Simulation summary

| Formula | Space group | Functional | Result |
|---|---|---|---|
| scandium zirconium manganese silicide ScZrMnSi$_{2}$ | C2/m, no. 12 | DFT-r2SCAN | largest spin magnetic moment in an atom-centered sphere 2.98 μB |
| intermetallic BaCaMg$_{2}$Au$_{4}$ | R$\bar{3}$m, no. 166 | DFT-r2SCAN | Fermi-level density of states g(E$_{F}$) in the presence of SOC 0.47 per eV per atom |
| Tl$_{2}$B$_{2}$S$_{5}$ | Cmcm, no. 63 | r2SCAN+rVV10 | shortest B–S distance 1.78 Å; shortest Tl–S distance 3.04 Å |
| sodium vanadium fluoride NaVF$_{4}$ | P2$_{1}$/c, no. 14 | DFT-HSE06 | computed band gap E$_{g}$ 3.44 eV |